Formula & Symmetry & Case & Theory & Result \\
\hline
orthorhombic Mg2S5SeSn4 & Pmm2 & keeping the Mg2Pb4S5Se lattice & r²SCAN+SOC & calculated Eg 0.3 eV \\
rhombohedral AsBa2PS6 & R3 & - & r²SCAN+D3(BJ) & hole eff. mass (directional harmonic avg.) 0.615 m₀ \\
trigonal PtTe2 & P-3m1 & +1% strain along the [11-20] axis, no transverse cell relaxation & HSE06 & wavenumber of the lowest-lying optical phonon at the Brillouin zone centre (negative if imaginary) 113.6 cm⁻¹ \\
monoclinic I2Pb2S2Sn & C2/m & - & PET-MAD-S 1.6 (machine-learned potential) & modulus of rigidity (Hill average) 9.27 GPa; VRH Young's modulus 24.08 GPa; maximum phonon frequency at Γ (simulation cell) 213.2 cm⁻¹; formation energy referenced to the C2/m phases of Pb3S2I2 and Sn3S2I2 11.14 meV atom⁻¹; ν_VRH 0.298; vL (polycrystal) 2.358 km/s \\